First-principles data

crystal & symmetry & system & functional & remark & result \\
\hline
Cs2Rb2OBr2 & I4/mmm & neutral Br vacancy, 35-atom cell & GGA-PBEsol & - & total spin moment per cell 0.926 μ_B; largest atomic spin magnetic moment 0.010 μ_B \\
TaWS4 & Pmmn & - & rev-vdW-DF2 & doubtful: it includes the strain energy of another functional's geometry & E_f -1.10 eV per atom \\
ordered IrIn0.2Al0.8(110) & P4/mmm & 8.4 Å thick layer & GGA-PBEsol & - & work function Φ 5.04 eV \\
Ag4InBi & F-43m & substitutional Cd impurity at the In site (Cd_In), substituted fraction x = 1/4 & GGA-PBEsol & doubtful & substitutional energy 0.25 eV \\
Ta2RuNiSn2 & I-42d & (110) surface, 4.3 Å film & MACE-MPA-0 (machine-learned potential) & - & surface energy per unit area 1.53 J/m^2 \\
TiNb2Ru4Al & R-3m & neutral Ru vacancy (V_Ru) (next to 3 Al, 4 Nb and 1 Ti), calculated in a cell of 32 atoms & r²SCAN & - & average DOS within approximately ±0.4 eV of the Fermi level 0.342 states/eV per atom \\
YScGa & P4/nmm & - & LDA & - & average DOS within approximately ±0.4 eV of the Fermi level 1.312 states/eV per atom \\
BaAu2AlSn & P4/nmm & neutral Sn on the Au site (Sn_Au) (4-fold site), calculated in a cell of 30 atoms & HSE & doubtful: a label or description may not fit the structure that was computed & average DOS within approximately ±0.4 eV of the Fermi level 0.366 states/eV per atom \\
Co2Pd3Ni2 & R3m & - & r²SCAN & - & net magnetic moment μ 0.95 μ_B/atom \\
GeSi2C2Sn & Pmm2 & - & HSE & - & average DOS within approximately ±0.4 eV of the Fermi level 0.133 states/eV per atom \\
YScMn2CSi2(010) & Cm & 7.4 Å thick layer & GGA-PBEsol & - & surface energy per unit area 2.35 J/m^2 \\
LaTi2Ga4 & I4/mmm & - & LDA & doubtful: it includes the strain energy of another functional's geometry & E_f -0.52 eV per atom \\